Simulation summary

orthorhombic Al4CoNd in Pmma by r2SCAN => average QTAIM atomic volume of Nd 20.8 Å³, average QTAIM atomic volume of Co 30.4 Å³, average QTAIM atomic volume of Al 13.5 Å³